Calculated properties

[r2SCAN+rVV10] EuPS4Tl [Pnma]: volume = 24 A^3/atom
[DFT-r2SCAN] Pd4SnSr2Zn3 [P-4m2]: volume = 20 A^3/atom